Calculated properties

scandium and hydrogen co-doped monoclinic ZrO2 (P21/c) with cation-site and anion-site dopant fractions of 6.25% and 3.12% respectively, 0 GPa, Zr30Sc2O62H2 quasirandom supercell, single configuration | r2SCAN+rVV10 | mean q_B(Sc): 2.11 e | mean q_B(Zr): 2.68 e | mean q_B(O): -1.34 e | mean q_B(H): -0.63 e